Simulation summary

1. twin boundary on the (415̄4) plane of hcp Ru: r2SCAN shortest Ru-Ru distance 2.32 Å
2. Ru substituting for Al at the Σ3 (111)[1-10] symmetric tilt grain boundary in CsCl-type RuAl, 1.62 solute atoms per nm²: r2SCAN shortest Ru-Ru distance 2.64 Å, shortest Ru-Al distance 3.13 Å, Bader charge of the Ru solute -0.04 e, expansion normal to the boundary, relative to the clean one 0.06 Å